DFT results

Ba1 Fe3 Ni1 P12 [#148] | r²SCAN with spin-orbit coupling | magnitude of E_node − E_F for the nearest Weyl or Dirac node (r2SCAN) 0.03 eV | r2SCAN Weyl node separation Δk for the nodes nearest E_F 0.00 Å⁻¹